When rutile GeO2 (P42/mnm) with H on 1.04% of the O sites (7.5×10²⁰ cm⁻³) (periodic array of neutral dopants, at the undoped r2SCAN lattice) is calculated with r²SCAN (remark: not checked against measurements), the (E_F − E_CBM)_SOC − (E_F − E_CBM)_noSOC for the rigid-band pristine host with the same number of electrons is 0.000 eV.